Simulation summary

At the HSE06-D3(BJ)//r2SCAN+rVV10 with a ωB97M-V cluster correction level, the etch step (*N)2SiF2 + MeOH(g) → (*N)SiF2(OCH3) + *NH (MeOH breaking the Si-N back bond; once the site has reacted with 1 HF; the site also has a dative bond to *NH2) on β-Si₃N₄(0001) with NH₂ and NH coverages of 6.0 and 6.0 nm⁻² (computational cell spanning 1.50 nm² in the surface plane) (remark: not checked against measurements; other bonds change too) shows a reaction energy from separated reactants to product of -1.04 eV.

At the HSE06 hybrid DFT level, Br on N's site in h-BN (P63/mmc) shows an emission linewidth at 300 K for electron capture by the +1 charge state of 0.74 eV.

At the optB88-vdW//r2SCAN+rVV10 level, the reaction O-H* + RuCpEt(CO)2 → O-RuEt(CO)2* + CpH (RuCpEt(CO)2 = dicarbonyl(cyclopentadienyl)(ethyl)ruthenium) on amorphous SiO₂ film surface with an areal OH density of 4.1/nm² (cell footprint 1.45 nm²) (remark: r2SCAN+rVV10 missed its lab check on barriers; one patch of a glass that a learned potential made; the adsorbed and transition states count from slightly different forms of the surface; the reference surface relaxed to a lower form; the slab has a lower form) shows an activation barrier from the adsorbed state of 1.45 eV.

According to HSE06 hybrid DFT, the point defect Br_Se in γ-InSe (site 3a, first coordination shell 3 × In, average site–In distance 2.65 Å) (remark: this method missed its lab check) has a highest stable defect charge state of 1 e and a lowest value of q among the stable charge states of 0.00 e.

According to PBEsol ΔSCF on r2SCAN+rVV10 geometries, an I atom (in HfI2; bonded to Hf) of the adsorbed product of the step O-H* + O-HfI3* → (O)2HfI2* + HI (earlier: HfI4 binds at O-H and loses I as HI) on hydroxylated m-HfO₂(1̄11) with terminal and bridging OH coverages of 2.3 and 2.3 nm⁻² (surface coverage 0.76 nm⁻²) (remark: not checked against measurements; the product may have lower forms) has an I 3d5/2 binding energy shift relative to I bonded to Hf in gas-phase HfI₄ of -2.14 eV.

At the r2SCAN meta-GGA level, Ti segregated to the coincidence interface between Cu(111) and N-terminated wurtzite AlN(0001̄) (solute on the most open Cu site, one per 0.72 nm², 13:9 cell match, 13.9° rotation, AlN strain -2.2% and -2.2%) (remark: not checked against measurements; an idealized interface, with no sites tried inside the AlN) shows an energy of the segregated solute minus that of the solute on a substitutional site in bulk Cu of -1.25 eV.

At the r2SCAN meta-GGA level, wurtzite Al₀.₆₇Sc₀.₃₃N alloyed with Ti at 2.08% of the metal sites and C at 2.08% of the non-metal sites (unstressed, one Al₃₁Sc₁₆TiCN₄₇ SQS, uniform polarity inversion across the flat-layer hexagonal state) (remark: not checked against measurements) shows a ΔEsw (switching barrier) of 85.1 meV per formula unit, a total energy change on polarization reversal with the dopant configuration frozen of 2.0 meV per formula unit and a ½ΔP on switching, c-axis component of 109.2 μC/cm².

According to PBEsol on r2SCAN geometries, vacancy-mediated migration of copper in Al₃Sc (Pm3̄m, No. 221) (on the Al sublattice, in a pair with one Al vacancy) (remark: the same calculation in r2SCAN missed its lab check) has an activation energy of diffusion at a fixed vacancy concentration of 1.19 eV.

According to r2SCAN+rVV10//rev-vdW-DF2, SiCl-covered Co(0001) (0.85 nm² of surface per periodic cell) (remark: not checked against measurements) has a ΔEf per adsorbate at θ = 1.2 nm⁻² (ref. SiH₄(g), HCl(g), H₂(g)) of -1.75 eV.

At the PBE0-D3(BJ)//ωB97X-D3(BJ) level, the gas-phase dissociative electron attachment e⁻ + SiMeBr2 → SiMeBr⁻ + Br (remark: not checked against measurements) shows a thermodynamic threshold (T = 0 K) of 1.77 eV.

At the harmonic transition-state theory on optB88-vdW//rev-vdW-DF2 level, O₂* dissociation to 2 O* on acac/Rh(111) at 1.3 acac/nm² (1.57 nm² cell, acac: acetylacetonate) (remark: the same calculation in rev-vdW-DF2 missed its lab check on clean surfaces' barriers) shows a log₁₀ of the forward rate constant kf (s⁻¹) at 200 °C of 12.7, a log₁₀ of the forward rate constant kf (s⁻¹) at 300 °C of 12.8, a log₁₀ of the forward rate constant kf (s⁻¹) at 400 °C of 12.8 and a log10(k_rev/s⁻¹) at 300 °C, per site at unit coverages of -10.0.

At the r2SCAN ΔSCF on HSE06 geometries level, an O atom (bonded to 1 H at 0.97 Å and 1 Ge at 1.73 Å with an angle of 111°; 5.2 Å into the amorphous GeO2 from the interface) in a stack of GeO₂ on (111)-oriented Ge (remark: atoms' shifts narrowly missed their lab check; one small model of the interface) shows an oxygen 1s binding energy minus its average over the interior of the amorphous GeO₂ layer of 0.29 eV.

According to r2SCAN-D4//ωB97X-D3(BJ), the gas-phase dissociative electron attachment e⁻ + TaF5(NHMe2) → TaF4(NHMe2)⁻ (as loosely held pieces) + F (remark: not checked against measurements) has a thermodynamic threshold (T = 0 K) of 5.62 eV.

At the r2SCAN+rVV10 level, H2 adsorbed on a full inhibitor layer of butanal (bound by butanal → C4H7O* + ½ H2; 4.0 per nm²) on bare W(110) (1.48 nm² cell) (remark: this method missed its lab check on layers' densities and losses) shows an energy of molecular adsorption, with negative values meaning bound of -0.05 eV.

At the DD-r2SCAN level, the point defect Va_O in hexagonal La₂O₃ (4-fold La-coordinated O site, mean distance 2.39 Å, total magnetic moment 0 μB for q = +2 and 1 μB for q = +1, metastable configuration for q = +1) (remark: from an extrapolated curve; such barriers missed their lab check, and real ones can be far lower) shows a classical electron trapping barrier from configuration-coordinate potential energy curves, defect charge +2 before capture of 0.10 eV.

According to DFT (PBEsol), B-doped monoclinic ZrO₂ (P21/c) with B on 6.25% of cation sites and charge-compensating vacancies on 1.56% of O sites (σ = 0, single SQS configuration, Zr₃₀B₂O₆₃) has an average clamped static dielectric constant of 19.5, a minimum principal value of the static relative permittivity tensor at fixed strain of 17.0, an ε2^S (static, ε1^S ≤ ε2^S ≤ ε3^S, principal values) of 20.1 and a largest principal static relative permittivity ε^S of 21.3.

According to PBE0-D3(BJ), the gas-phase reaction ZrCl3(NHiPr) → ZrHCl3 + HN=CMe2 has an imaginary frequency of the transition state (absolute value) of 189 1/cm, a transition-state C-H bond length (bond being broken) of 1.982 angstrom, a transition-state Zr-N bond length (bond being broken) of 2.263 angstrom and a r‡(Zr···H), forming of 1.871 angstrom.

According to r2SCAN meta-GGA, Ge (Fd-3m) doped with 0.781 at.% substitutional B (3.4×10²⁰ cm⁻³) (periodic neutral impurities, r2SCAN lattice of the undoped host, spin-orbit coupling neglected, conduction band minimum taken at the L point) (remark: not checked against measurements) has an rms hole–impurity matrix element times supercell volume at momentum transfer 0.48 Å⁻¹, 0.28 eV from the band edge of 16 eV Å³.

At the DD-r2SCAN level, the point defect Va_Si in sinoite (Si₂N₂O) (total magnetic moment 1 μB for q = -1 and 0 μB for q = -2, metastable configuration at q = -1) (remark: one charge is never the lowest (negative U)) shows a transition level ε(2−/−) measured from the VBM of 3.18 eV and a transition level ε(2−/−) measured down from the CBM of 4.87 eV.

At the DLPNO-CCSD(T)/CBS//B3LYP-D4 plus ωB97M-V/SMD solvation level, the aqueous reaction with reactants CH₃C(O)OOH and GeH₂(SiH₃)₂ and products CH₃COOH and GeH(OH)(SiH₃)₂ (non-ionized species at 1 mol·L⁻¹ in pure water, solvent not modeled explicitly) (remark: checked against only a few measurements) shows a ΔG at 25 °C of -355.4 kJ mol⁻¹.

According to RPBE-D3(0) on r2SCAN+rVV10 geometries, a single F atom on freestanding graphene with one C monovacancy (position: landing site) has a total m_spin of 0.04 μB.

At the r2SCAN+rVV10 level, the band of the rock of CH3 bonded to C (mixed with the rock of CH2 bonded to C and N; the 3rd highest in wavenumber of 3 such; 2 modes per cell) at the reacting site after the step N-H* + Hf(NEtMe)4 → N-Hf(NEtMe)3* + HNEtMe on AlN(101̄0) with 1 ML NH₂ atop surface Al and 1 ML H atop surface N (one per site) (cell covering 0.9 square nanometres) (remark: not checked against measurements; noisy force constants; the product may have lower forms) shows an integrated IR absorption intensity per cell, polarised along the surface normal of 2.5 km/mol.

At the HSE06 hybrid DFT level, the B_Ga-Nᵢ complex in wurtzite GaN (charge +2, spin 1/2, about Cs symmetry, nucleus: Ga with 4 N at 1.93 to 1.95 Å, 4.98 Å from the atom with the most spin) shows a ⁶⁹Ga nuclear quadrupole coupling eQV_zz/h of -4.72 MHz, a η of 0.67, a net unpaired spin inside the atomic Voronoi polyhedron of 0.001 electrons and a p-orbital spin population in the atom's PAW sphere of 0.001 electrons.

According to r2SCAN meta-GGA, Ir (Fm-3m) (in biaxial tension in (100), equal strains in the plane, free along its normal) has a through-thickness strain at 0.8% equibiaxial strain of -0.6 %, a through-thickness strain at 2% equibiaxial strain of -1.5 %, a through-thickness strain at 4% equibiaxial strain of -3.0 % and a through-thickness strain at 6% equibiaxial strain of -4.6 %.